Computed values

dissociation of adsorbed NH3 to adsorbed NH2 and H on Mo(110) with 2.3 preadsorbed acetylacetonate ligands per nm², 1.75 nm² cell, acac: acetylacetonate by RPBE//rev-vdW-DF2 (remark: not checked against measurements; the layer rearranges into a lower form than its reference; the layer has a lower arrangement that the search missed) → reaction energy (each species adsorbed separately) -0.43 eV
reaction Ir(MeCp)(chd)* → Ir(chd)* + (MeCp)* on Ir(100), chd: 1,3-cyclohexadiene by r2SCAN+rVV10//rev-vdW-DF2 (remark: this method puts whole depositions too far uphill; an adsorbate's ring lies on the surface, and has nearly left its metal) → reaction energy (each species adsorbed separately) -1.21 eV
the reaction NO* → N* + O* on Hf/N-terminated HfN(100) by optB88-vdW//rev-vdW-DF2 (remark: not checked against measurements) → reaction energy (each species adsorbed separately) -1.41 eV
reaction SiH2I2* → SiH2I* + I* on Si-terminated CoSi2(111) precovered with 3.6 CO per nm², 1.12 nm² surface supercell by optB88-vdW//rev-vdW-DF2 (remark: not checked against measurements) → reaction energy (each species adsorbed separately) -0.51 eV
LiF (100) surface, ligand transfer F* + SiI4 → I* + SiFI3, which hands I to a top Li atom (originally bonded to 5 F), surface unit cell of 1.18 nm² by HSE06-D3(BJ)//r2SCAN+rVV10 (remark: not checked against measurements; the product has a lower form) → reaction energy (from the separated reactants to the separated products) 1.06 eV, desorption energy of the gaseous product 1.32 eV
a-InGaZnO4, reaction Ga-O + HBr → Ga-Br + H-O of one molecule with one Ga-O bond, typical Ga–O bond 1.89 Å, attacked Ga with 5 O, leaving O bonded to 2 Ga, 1 Zn and 1 In, angles to the bond 97°, 99° and 136° by r2SCAN+rVV10 (remark: this method missed its lab check on reaction energies; a learned potential made the glass; other bonds change too; the search is unsure in glasses with a metal; the molecule falls apart with no barrier; the attacked bond doesn't fully break; includes a lasting rearrangement of the glass) → reaction energy (from the free gas and the empty glass, negative if favourable) 0.92 eV
dissociation of adsorbed BH3 into adsorbed BH2 and H on B-precovered Ru(10-15) (11.8 B atoms per nm²), 1.35 nm² surface supercell by rev-vdW-DF2 (remark: not checked against measurements) → reaction energy (each species adsorbed separately) -0.17 eV
borophosphosilicate glass with a 3:2:14 molar ratio of boron to phosphorus to silicon (model composition Si28B6P4O75), reaction P-O + H2S → P-SH + H-O of one molecule with one P-O bond, single P–O bond (1.57 Å) chosen for low TS and product energies, attacked P with 4 O neighbours, leaving O with 1 P and 1 Si neighbours at an angle of 151° to the bond by rev-vdW-DF2 on r2SCAN+rVV10 geometries (remark: the same calculation in r2SCAN+rVV10 missed its lab check on reaction energies; the glass is a bond-switching model) → reaction energy (from the free gas and the empty glass, negative if favourable) -0.05 eV
AlN(10-10), with one NH2 on each top Al and one H on each top N, reaction N-AlMeCl* + N → N-AlCl(CH2)* + NH (hydrogen abstraction by a radical; following N-H* + AlMe2Cl → N-AlMeCl* + CH4; the grafted Al is bonded to one N and one NH2 of the surface), 0.93 nm² cell by r2SCAN+rVV10 (remark: not checked against measurements) → reaction energy (from the separated reactants to the separated products) 0.72 eV
otherwise unpassivated InAs(110) surface, reaction Ga(CH3)2* → GaCH3* + CH3* (decomposition of an adsorbed fragment; the group's CH3 moves to a surface In atom that is bonded to its site, and its Ga atom bonds to a surface As atom that is two bonds from its site) at two bonded surface atoms (In-CH3 and As-Ga(CH3)2), surface cell area 1.57 nm² by r2SCAN+rVV10 (remark: not checked against measurements) → reaction energy 0.57 eV, reaction energy (to the product, at the best site found) 0.24 eV
hydrogenated amorphous silicon carbonitride (SiCN:H) with 21% H (modelled as Si46N32C26H28), reaction Si-C + H2 → Si-H + H-C of one molecule with one Si-C bond, at one 1.9 Å bond picked for a low product, with the attacked Si bonded to 2 N and 2 C, and the leaving C to 3 Si at angles of 110° and 117° to the bond by rev-vdW-DF2 on r2SCAN+rVV10 geometries (remark: the same calculation in r2SCAN+rVV10 missed its lab check on reaction energies; the glass is a bond-switching model; other bonds change too; this glass's gap and easiest reactions may be those of defects) → reaction energy (from the free gas and the empty glass, negative if favourable) -1.28 eV
decomposition of chemisorbed or physisorbed CH3CHO to surface-bound CH3CO and H on Al/Ru-terminated RuAl(110) by RPBE//rev-vdW-DF2 (remark: not checked against measurements) → reaction energy (each species adsorbed separately) -0.59 eV